With r²SCAN, we obtain for the polar Pca2₁ phase of ZrO2 with 6.25 cat.% Ce ((001) film at 0% biaxial strain, one quasi-random Zr30Ce2O64 cell, uniform polarization reversal with oxygen crossing the cation planes, through Pbcm) (remark: the same calculation in r2SCAN+rVV10 missed its lab check; real films switch at far lower fields) an Ec,int from the path's maximum slope, forward direction of 14.3 MV/cm and an Ec (intrinsic, max. path slope, backward) of 14.3 MV/cm. With DFT-LDA, we obtain for (Ca, Ta)-codoped w-GaN with Ca on 16.7% and Ta on 8.33% of cation sites (stress-free, one quasi-random Ga36Ca8Ta4N48 cell, uniform polarization reversal through the layered hexagonal structure) (remark: the same calculation in r2SCAN+rVV10 missed its lab check; real films switch at far lower fields) an Ec,int from the path's maximum slope, forward direction of 31.6 MV/cm and an Ec (intrinsic, max. path slope, backward) of 28.6 MV/cm. Calculations on the polar Pca2₁ phase of ZrO2 with 6.25 cat.% Ge ((001) film at -1% biaxial strain, one quasi-random Zr30Ge2O64 cell, uniform polarization reversal with the polar and spacer layers swapping roles) with r²SCAN+rVV10 (remark: this method missed its lab check; real films switch at far lower fields) yield an Ec,int from the path's maximum slope, forward direction of 6.1 MV/cm and an Ec (intrinsic, max. path slope, backward) of 6.1 MV/cm. With DFT-LDA, we obtain for orthorhombic Pca2_1 Hf0.5Zr0.5O2:Ca (3.12% of cation sites) with compensating vacancies on 1.56% and additional uncompensated vacancies on 1.56% of the O sites (stress-free, one quasi-random Zr16Hf15CaO62 cell, uniform polarization reversal with oxygen crossing the cation planes, through Pbcm) (remark: the same calculation in r2SCAN+rVV10 missed its lab check; real films switch at far lower fields) an Ec,int from the path's maximum slope, forward direction of 17.5 MV/cm and an Ec (intrinsic, max. path slope, backward) of 16.3 MV/cm. With GGA-PBEsol, we obtain for polar orthorhombic (Pca2_1) HfO2, Al on 3.12% of cation sites, Sc on 3.12% of cation sites, compensating O vacancies on 1.56% of O sites (stress-free, one quasi-random Hf30AlScO63 cell, uniform polarization reversal through the tetragonal structure) (remark: the same calculation in r2SCAN+rVV10 missed its lab check; real films switch at far lower fields) an Ec,int from the path's maximum slope, forward direction of 17.4 MV/cm and an Ec (intrinsic, max. path slope, backward) of 11.7 MV/cm. Calculations on wurtzite GaN doped with 8.33% Sc on the cation sites ((0001) film at -2% biaxial strain, one quasi-random Ga44Sc4N48 cell, uniform polarization reversal through the layered hexagonal structure) with GGA-PBEsol (remark: the same calculation in r2SCAN+rVV10 missed its lab check; real films switch at far lower fields) yield an Ec,int from the path's maximum slope, forward direction of 47.4 MV/cm and an Ec (intrinsic, max. path slope, backward) of 47.0 MV/cm. With r²SCAN, we obtain for polar Pca2₁ HfO2 with anion-site N at 6.25% and charge-compensating O vacancies at 3.12% of the O sites (stress-free, Hf32O58N4 cell, uniform polarization reversal through the tetragonal structure) (remark: the same calculation in r2SCAN+rVV10 missed its lab check; the tetragonal structure is distorted; real films switch at far lower fields) an Ec,int from the path's maximum slope, forward direction of 10.7 MV/cm and an Ec (intrinsic, max. path slope, backward) of 7.7 MV/cm. Calculations on polar orthorhombic (Pca21) Hf0.5Zr0.5O2 with Al on 6.25% of the cation sites and compensating vacancies on 1.56% of the O sites ((001) film at -1% biaxial strain, one quasi-random Hf15Zr15Al2O63 cell, uniform polarization reversal with oxygen crossing the cation planes, through Pbcm) with GGA-PBEsol (remark: the same calculation in r2SCAN+rVV10 missed its lab check; real films switch at far lower fields) yield an Ec,int from the path's maximum slope, forward direction of 17.4 MV/cm and an Ec (intrinsic, max. path slope, backward) of 14.1 MV/cm. Calculations on Pca2₁ ZrO2 with 3.12% Gd on cation sites and 1.56% F on anion sites (stress-free, one quasi-random Zr31GdO63F cell, uniform polarization reversal with oxygen crossing the cation planes, through Pbcm) with r²SCAN+rVV10 (remark: this method missed its lab check; real films switch at far lower fields) yield an Ec,int from the path's maximum slope, forward direction of 13.5 MV/cm and an Ec (intrinsic, max. path slope, backward) of 13.5 MV/cm. Calculations on polar orthorhombic (Pca2_1) HfO2, Al on 6.25% of cation sites, Sc on 6.25% of cation sites, compensating O vacancies on 3.12% of O sites (stress-free, one quasi-random Hf28Al2Sc2O62 cell, uniform polarization reversal through the tetragonal structure) with GGA-PBEsol (remark: the same calculation in r2SCAN+rVV10 missed its lab check; the tetragonal structure is distorted; real films switch at far lower fields) yield an Ec,int from the path's maximum slope, forward direction of 11.5 MV/cm and an Ec (intrinsic, max. path slope, backward) of 31.8 MV/cm. With r²SCAN+rVV10, we obtain for Pca2₁ Hf0.5Zr0.5O2 with 6.25% Gd on cation sites and 3.12% F on anion sites (stress-free, one quasi-random Hf15Zr15Gd2O62F2 cell, uniform polarization reversal with the polar and spacer layers swapping roles) (remark: this method missed its lab check; real films switch at far lower fields) an Ec,int from the path's maximum slope, forward direction of 12.9 MV/cm and an Ec (intrinsic, max. path slope, backward) of 8.7 MV/cm. With r²SCAN, we obtain for polar orthorhombic (Pca21) Hf0.5Zr0.5O2 with Gd on 12.5% of the cation sites and Ta on 12.5% of the cation sites (stress-free, one quasi-random Hf12Zr12Gd4Ta4O64 cell, uniform polarization reversal through the tetragonal structure) (remark: the same calculation in r2SCAN+rVV10 missed its lab check; real films switch at far lower fields) an Ec,int from the path's maximum slope, forward direction of 7.7 MV/cm and an Ec (intrinsic, max. path slope, backward) of 9.7 MV/cm. With r²SCAN, we obtain for Zn-doped polar orthorhombic Hf0.5Zr0.5O2 (Pca2₁) with Zn on 6.25% of cation sites and charge-compensating vacancies on 3.12% of O sites (stress-free, one quasi-random Hf15Zr15Zn2O62 cell, uniform polarization reversal with oxygen crossing the cation planes, through Pbcm) (remark: the same calculation in r2SCAN+rVV10 missed its lab check; real films switch at far lower fields) an Ec,int from the path's maximum slope, forward direction of 21.1 MV/cm and an Ec (intrinsic, max. path slope, backward) of 14.3 MV/cm. With DFT-LDA, we obtain for O-deficient orthorhombic Pca2_1 Hf0.75Zr0.25O2 with uncompensated vacancies on 4.69% of the O sites (stress-free, one quasi-random Hf24Zr8O61 cell, uniform polarization reversal with oxygen crossing the cation planes, through Pbcm) (remark: the same calculation in r2SCAN+rVV10 missed its lab check; real films switch at far lower fields) an Ec,int from the path's maximum slope, forward direction of 14.9 MV/cm and an Ec (intrinsic, max. path slope, backward) of 13.7 MV/cm. Calculations on Pb-doped polar orthorhombic Hf0.5Zr0.5O2 (Pca2₁) with Pb on 3.12% of cation sites and charge-compensating vacancies on 1.56% of O sites (stress-free, one quasi-random Zr16Hf15PbO63 cell, uniform polarization reversal with oxygen crossing the cation planes, through Pbcm) with r²SCAN+rVV10 (remark: this method missed its lab check; real films switch at far lower fields) yield an Ec,int from the path's maximum slope, forward direction of 14.9 MV/cm and an Ec (intrinsic, max. path slope, backward) of 14.8 MV/cm. Calculations on (Ca, Si)-codoped w-AlN with Ca on 8.33% and Si on 8.33% of cation sites ((0001) film at +2% biaxial strain, one quasi-random Al40Ca4Si4N48 cell, uniform polarization reversal through the layered hexagonal structure) with GGA-PBEsol (remark: the same calculation in r2SCAN+rVV10 missed its lab check; real films switch at far lower fields) yield an Ec,int from the path's maximum slope, forward direction of 28.4 MV/cm and an Ec (intrinsic, max. path slope, backward) of 28.7 MV/cm.